Calculated properties

With r²SCAN+U, we obtain for MnFe3O10P2 (space group P-1) a mass density of 4.23 g/cc and an E_compound − E_competing phases of 17 meV/atom.